According to CHGNet 0.3.0 (machine-learned potential), L10 PdAu [P4/mmm] has an average volume per atom of 16.7 Å³/atom.
At the LDA level, Al₂Ga₃P₃As₂ [R3m, rhombohedral] shows a length of lattice vector a of 3.882 Å, a unit cell dimension c of 47.59 Å, a density of 4.057 g cm⁻³, a ⟨d_NN⟩ of 2.362 Å and a minimum atomic pair distance r_min of 2.332 Å.
At the LDA level, a 2D sheet of NbS₂Cl₂ [C2/m, monoclinic] (2L) shows a calculated smallest direct gap of 1.430 eV.
At the GGA-PBE level, the neutral copper vacancy (V_Cu) in Al₅CuMo₂ [P4/mmm, tetragonal] (32-atom host supercell) shows a mean radial displacement of the defect's first coordination shell (positive outward) of -0.019 Å and a greatest distance moved by any host atom of 0.022 Å.
According to r²SCAN, CoFe₂O₄ (cobalt ferrite) [Fd3̄m, cubic] has a net magnetization of 1.31 μB/atom. Measurements on CoFe2O4 (Fd-3m) find a saturation moment per atom of 0.529 μB (spinel, 0 K).
At the GGA-PBE level, Mn2SiGe [P21] shows a length of lattice vector a of 4.610 Å, a lattice parameter b of 4.608 Å, a unit cell dimension c of 4.614 Å, a density of 7.138 g cm⁻³, a ⟨d_NN⟩ of 2.327 Å and a β angle of the conventional unit cell of 90.77 degrees.
According to PBE+D3(BJ), a neutral Cu interstitial in wurtzite GaN [P63mc] (36-atom cell, Ga-rich) (remark: doubtful: it includes the strain energy of another functional's geometry) has a formation enthalpy of 6.37 eV.
At the r²SCAN level, BeZn2S3 [P3m1] shows a length of lattice vector a of 3.691 Å, a unit cell dimension c of 9.077 Å, a density of 3.659 g cm⁻³, a ⟨d_NN⟩ of 2.216 Å and a minimum atomic pair distance r_min of 2.090 Å.
According to PBE+D3, a sheet of SnO [Pmn21] (2 layers) has a CBM depth below vacuum of 3.01 eV. When SnO (P4/nmm) is measured, the electron affinity is 3.8 eV (printed film about 4 nm thick, UPS).
According to GGA-PBE, rock-salt tin monophosphide(001) surface (t_film = 5.6 Å) (remark: doubtful) has a surface energy of 0.29 J/m^2.
At the HSE06@PBE level, a 2D sheet of Pb₃MgI₈ [P2/m, monoclinic] (1 layer thick) shows a CBM depth below vacuum of 3.28 eV.
At the HSE level, Sn₂PbSe₃(112̄0) surface [P3̄m1, trigonal] (t_film = 4.2 Å) shows a valence band maximum below the vacuum level of 5.06 eV.
At the GGA-PBE level, silver incorporated on the ruthenium sublattice (Ag_Ru) (site 3 of 3) in PtRu₅ [P6̄m2, hexagonal] (+1.5% (0001) epitaxial strain, dopant fraction 1/20) shows a density of states within about 0.4 eV of the Fermi energy of 1.090 states/eV per atom.
According to rSCAN, Hf2ZrW3N6 [P3] (remark: doubtful: it includes the strain energy of another functional's geometry) has a mixing enthalpy with respect to P6̄ HfWN₂ and P6̄ ZrWN₂ of 2.676 meV/atom.
At the GGA-PBEsol level, the (101̄1) surface of C (carbon) [R3̄, rhombohedral] (hydrogen-terminated film, 13.4 Å thick) shows a film thickness t between the outermost non-hydrogen atom centers of 12.52 Å and a d_min (non-H atoms only) of 1.455 Å.
According to GGA-PBEsol, a (001)-oriented film of CsI (cesium iodide) (thickness ~8 Å, Rb replacing the outermost Cs atoms) has a valence band maximum below the vacuum level of 5.63 eV.